First-principles data

According to r2SCAN, Zr$_{4}$Co$_{2}$In$_{5}$ (001) [#10] (top layer a half layer of In, then In and Zr) has a work function φ of 4.19 eV.